{"formula": "lanthanum rhodium sulfide La3RhS2", "sg": "I4/mmm", "xc": "HSE06", "elastic modulus C44 [GPa]": 32.63, "Voigt-Reuss-Hill Poisson ratio ν_VRH": 0.296, "longitudinal sound speed in the polycrystalline material [km/s]": 4.379, "aggregate shear-wave velocity VS [km/s]": 2.355, "elastic Debye temperature θD [K]": 264.8}
{"formula": "WCo4Rh4 intermetallic", "sg": "Cm", "case": "-1% (100) biaxial strain", "xc": "HSE12", "magnetization M [μB per atom]": 1.05}
{"formula": "In2B3N5", "sg": "I-4m2", "case": "external pressure of 8 GPa", "xc": "r2SCAN", "unit-cell parameter a [Å]": 2.821, "unit-cell parameter c [Å]": 22.17, "crystal density [g/cc]": 6.252, "mean nearest-neighbor separation [Å]": 1.758, "min. In–1NN distance [Å]": 2.055, "longest In bond length in the first coordination shell [Å]": 2.090}
{"formula": "manganese nitride Mn2N", "sg": "Pnnm", "case": "+1% (001) biaxial strain", "xc": "r2SCAN", "unit-cell parameter a [Å]": 4.424, "lattice constant b [Å]": 4.972, "unit-cell parameter c [Å]": 2.774, "crystal density [g/cc]": 6.742, "mean nearest-neighbor separation [Å]": 1.958, "min. N–1NN distance [Å]": 1.958, "measured": "unstrained Mn2N (phase not stated): density 6.572 g/cm³ (X-ray density)"}
{"formula": "rhombohedral BiFeO3", "sg": "R3c", "case": "+5.4% shear strain between [0001] and [11-20]", "xc": "PBEsol", "magnetization M [μB per atom]": 0.00, "measured": "BiFeO3 (perovskite): saturation moment per atom 0.01 μB (in a saturating field, 5 K, weak ferromagnetism of canted antiferromagnet, epitaxial film, SQUID magnetometry)"}
{"formula": "InAlWO6", "sg": "P-31c", "case": "+1.2% biaxial strain in the (11-20) plane", "xc": "PBEsol", "calculated smallest direct gap [eV]": 2.733}
{"formula": "CdH2", "sg": "Pbcn", "xc": "HSE06", "calculated energy gap [eV]": 1.96}
{"formula": "YRh2GaSi", "sg": "P4/nmm", "xc": "PBEsol", "volume [Å3/atom]": 16.6}